compound	method	remark	molar enthalpy of reaction, Δ_rH_m, at 298 K [kJ/mol]
gas-phase reaction SiMe3(OEt) → SiMe3(OH) + C2H4	CCSD(T)//PBE0-D3(BJ)	not checked against measurements	52.2